First-principles data

[r²SCAN with a full core hole] amorphous phase of InGaZnO4 (3 K/ps quench), O atom (neighbours Ga at 1.88 Å (which has 5 O), Zn at 1.96 Å (4 O), Zn at 2.02 Å (4 O), In at 2.23 Å (6 O)), melt-quench model no. 1, without defects, 1 eV smearing, energy calibration from the experimental ZnO peak position (remark: such values missed their lab check; a learned potential made the glass): O K-edge onset energy (σ = 0.25 Mb) = 532.91 eV, O K-edge absorption centroid position in the 528–548 eV window = 538.55 eV, photon energy of the 1st of 3 absorption maxima at the oxygen K edge = 534.7 eV, position of the 2nd of 3 oxygen K-edge absorption peaks = 537.8 eV, oxygen K-edge NEXAFS peak position (3rd peak out of 3) = 545.9 eV
[LAK with a full core hole on r²SCAN geometries] amorphous In-Zn mixed oxide with a molar In-to-Zn ratio of 1:1, O atom (neighbours Zn at 1.93 Å (which has 4 O), Zn at 1.96 Å (2 O), Zn at 1.97 Å (5 O), In at 2.12 Å (5 O); 3.06 Å from the defect) at an O vacancy (charge 0; the missing O was bonded to 1 In and 3 Zn; nearest metals Zn at 1.4 Å, Zn at 1.8 Å, Zn at 1.9 Å, In at 2.3 Å and Zn at 3.0 Å), broadened by 1 eV, energy scale aligned to the experimental peak of ZnO (remark: such values missed their lab check; a learned potential made the glass): O K-edge onset energy (σ = 0.25 Mb) = 532.18 eV, O K-edge absorption centroid position in the 528–548 eV window = 538.74 eV, photon energy of the 1st of 3 absorption maxima at the oxygen K edge = 534.2 eV, position of the 2nd of 3 oxygen K-edge absorption peaks = 536.3 eV, oxygen K-edge NEXAFS peak position (3rd peak out of 3) = 545.3 eV
[r²SCAN with half a core hole] a-InGaZnO (In:Ga:Zn = 1:1:4), O atom (neighbours Zn at 1.87 Å (which has 3 O), Zn at 2.02 Å (5 O), Zn at 2.06 Å (4 O), Zn at 2.14 Å (5 O)), melt-quench model no. 1, without defects, 1 eV smearing, energy calibration from the experimental ZnO peak position (remark: such values missed their lab check; a learned potential made the glass): O K-edge onset energy (σ = 0.25 Mb) = 531.52 eV, O K-edge absorption centroid position in the 528–548 eV window = 538.74 eV, photon energy of the 1st of 4 absorption maxima at the oxygen K edge = 533.8 eV, position of the 2nd of 4 oxygen K-edge absorption peaks = 536.0 eV, oxygen K-edge NEXAFS peak position (3rd peak out of 4) = 539.1 eV, energy of the 4th of 4 peaks in the oxygen K-edge X-ray absorption spectrum = 544.8 eV
[r²SCAN with a full core hole] amorphous In-Ga-Zn oxide (In:Ga:Zn = 1:2:1), O atom (neighbours Ga at 1.84 Å (which has 5 O), Ga at 1.87 Å (5 O), In at 2.08 Å (5 O)), defect-free, quenched sample 3, 1 eV broadening, energy scale calibrated to ZnO's measured peak (remark: such values missed their lab check; a learned potential made the glass): O K-edge onset energy (σ = 0.25 Mb) = 532.41 eV, O K-edge absorption centroid position in the 528–548 eV window = 538.95 eV, photon energy of the 1st of 4 absorption maxima at the oxygen K edge = 534.1 eV, position of the 2nd of 4 oxygen K-edge absorption peaks = 538.3 eV, oxygen K-edge NEXAFS peak position (3rd peak out of 4) = 540.3 eV, energy of the 4th of 4 peaks in the oxygen K-edge X-ray absorption spectrum = 542.9 eV